Simulation summary

Compound & Case & Theory & Remark & Result \\
\hline
the first intermediate in the aqueous cleavage of the Si-O bond of SiF-O at a corner of the prism Si6O9, on the edge between its two triangles, whose other corners bear H (a cluster model of SiO2) by water & 3 further explicit waters, in pure water, associative path; at this point: adduct & ωB97M-V/SMD//B3LYP-D4 & - & Wiberg index of the scissile Si–O bond to the leaving group 0.66; IAO atomic charge at the Si centre 1.94 e; IAO charge on the leaving O -1.01 e \\
near-interfacial O_i defect in an a-SiO$_{2}$/a-InGaZnO$_{4}$ stack & 5.7 Å into the amorphous InGaZnO4 from interface 1, bonded to 1 In + 1 O + 1 Zn at charge +2, bonded to 2 Ga + 1 In + 1 Zn at charge -2, Fermi level at the VBM of amorphous InGaZnO4, against O2 molecules & hybrid DFT (HSE06) & one site in one model; includes a wider rearrangement of the stack; the defect moves or rebonds away from this site; not converged with the cell's size; its depth differs with its charge; not checked against measurements & formation energy of the defect with charge q = -2 5.17 eV \\